Simulation summary

Formula & System & Method & Remark & Lower-bound log₁₀ uptake-rate ratio, TiN(100)/Si$_3$N$_4$, at 150 °C & Upper limit of the common logarithm of the ratio of the uptake rate on the (100) surface of TiN to that on Si$_3$N$_4$ at 150 °C \\
\hline
bare TiN(100) substrate compared with an amorphous Si$_3$N$_4$ substrate exposing 4.3 NH$_2$ and 4.3 NH sites per nm² & initial uptake of (1-ethyl-1,4-cyclohexadiene)(ethylbenzene)ruthenium after the inhibitor trimethoxy(propyl)silane (100 Pa; a full layer wherever it stays), 10 Pa precursor partial pressure & transition-state theory on r2SCAN+rVV10 (no better than guessing on published processes) & this method missed its lab check on sticking probabilities; first steps on ideal surfaces, not a film's selectivity; one patch of a glass that a learned potential made; the limits are for a further step that takes 1 s or no time; the slab has a lower form; this approach missed its lab check on selectivity & -10.6 & -8.4 \\